DFT results

We ran DFT (r2SCAN) on an O vacancy with added NH near the interface of amorphous Al2O3 on ZnO(11-20) (0.5 Å deep in a-Al<sub>2</sub>O<sub>3</sub>, measured from interface 1) (remark: one site in one model; this method missed its lab check) and found that its d(N-H), q = 0 is 1.017 Å, its harmonic N-H stretch wavenumber, charge state 0 is 3432 cm-1, its N-H stretch wavenumber with anharmonic correction, charge 0 is 3273 cm-1, its harmonic N–deuterium stretch wavenumber, q = 0 is 2508 cm-1 and its anharmonic N–D stretching-mode wavenumber (q = 0) is 2422 cm-1.
We ran DFT (r2SCAN) on S on N's site with added H near the interface of SiO2 on the polar faces of GaN (interface 1 (SiO<sub>2</sub> on Ga-polar GaN(0001)), 3.9 Å into the GaN) (remark: one site in one model; this method missed its lab check) and found that its d(N-H), q = +2 is 1.014 Å, its harmonic N-H stretch wavenumber, charge state +2 is 3481 cm-1, its N-H stretch wavenumber with anharmonic correction, charge +2 is 3320 cm-1, its harmonic N–deuterium stretch wavenumber, q = +2 is 2544 cm-1 and its anharmonic N–D stretching-mode wavenumber (q = +2) is 2457 cm-1.